Simulation summary

DFT (r2SCAN) run on ScHf2C3 in P-3m1, (10-12) surface finished: work function Φ = 4.51 eV
DFT-PBEsol run on Ti2Si (titanium silicide) in No. 140, (312) slab finished: work function Φ = 3.96 eV
DFT (r2SCAN) run on Ba-Ca-Sn compound BaCaSn2 in No. 63, (021) slab finished: work function Φ = 2.51 eV
DFT (r2SCAN) run on Sc-Co-Ni compound Sc4CoNi2 in No. 166, (0001) slab finished: work function Φ = 2.73 eV
DFT (r2SCAN) run on Rh-Cu compound Rh3Cu in No. 139, (213) slab finished: work function Φ = 4.86 eV
DFT-PBEsol run on Pd12Te (palladium telluride) in No. 148, (4-3-11) slab finished: work function Φ = 5.22 eV
DFT-PBEsol run on Ge5Te6 in R-3m, (0001) surface finished: work function Φ = 4.87 eV
DFT (r2SCAN) run on Fe4AlGe (iron aluminum germanide) in No. 156, (11-20) slab finished: work function Φ = 4.64 eV
DFT (r2SCAN) run on C3Hf4N in No. 166, (01-18) slab finished: work function Φ = 3.24 eV
r²SCAN+rVV10 run on La-Co compound La4Co in No. 141, (503) slab, spin polarisation off finished: work function Φ = 2.82 eV
DFT (r2SCAN) run on Ti2ReB2 (titanium rhenium boride) in No. 127, (201) slab finished: work function Φ = 4.51 eV
DFT (r2SCAN) run on Sc-Fe-Al compound Sc2Fe3Al in No. 166, (11-23) slab finished: work function Φ = 3.72 eV
DFT (r2SCAN) run on ScPdSi (scandium palladium silicide) in No. 62, (112) slab finished: work function Φ = 4.04 eV
DFT (r2SCAN) run on V5Ge3 (vanadium germanide) in No. 140, (211) slab finished: work function Φ = 4.51 eV
DFT (r2SCAN) run on Er2Pd3Ga5 in Cmc21, (010) surface finished: work function Φ = 4.55 eV
DFT (r2SCAN) run on LiNb2O5 (lithium niobium oxide) in No. 63, (023) slab finished: work function Φ = 3.24 eV
DFT (r2SCAN) run on YbNi4P2 in P42/mnm, (201) surface, no spin finished: work function Φ = 4.09 eV
DFT (r2SCAN) run on Pd-Nb-Al compound Pd2NbAl in No. 123, (001) slab finished: work function Φ = 4.26 eV
DFT (r2SCAN) run on Zr5Al3C in P63/mcm, (21-30) surface finished: work function Φ = 4.44 eV
DFT (r2SCAN) run on Nb-Ru compound Nb4Ru in No. 12, (110) slab finished: work function Φ = 4.03 eV
DFT (r2SCAN) run on Ti-Ga-Al compound Ti4Ga5Al in No. 83, (310) slab finished: work function Φ = 4.20 eV
DFT-PBEsol run on fcc Ga, (100) slab finished: work function Φ = 4.21 eV [observed: Ga (orthorhombic, Cmce): work function 4.2 eV]
DFT (r2SCAN) run on Tb-Rh-Al compound Tb2RhAl3 in No. 166, (11-20) slab finished: work function Φ = 3.88 eV
DFT (r2SCAN) run on Fe3AlSi2 (iron aluminum silicide) in No. 191, (20-21) slab finished: work function Φ = 4.48 eV
DFT (r2SCAN) run on MnGaAl2 in P42/mnm, (100) surface finished: work function Φ = 4.13 eV
DFT (r2SCAN) run on Mg-Au-Zn compound Mg3Au2Zn in No. 65, (111) slab finished: work function Φ = 3.91 eV
DFT (r2SCAN) run on Fe7Nb6 mu phase, (10-14) slab finished: work function Φ = 3.93 eV
DFT (r2SCAN) run on Ta3S2 (tantalum sulfide) in No. 39, (010) slab finished: work function Φ = 4.91 eV
DFT (r2SCAN) run on Fe3Co4Si in I4/mmm, (114) surface finished: work function Φ = 4.85 eV
DFT (r2SCAN) run on Y-Rh compound YRh5 in No. 191, (10-12) slab finished: work function Φ = 4.29 eV
r²SCAN+rVV10 run on Ag2S2Te in No. 12, (11-1) slab finished: work function Φ = 4.50 eV
DFT (r2SCAN) run on Hf4NbN5 in I4/m, (310) surface finished: work function Φ = 2.23 eV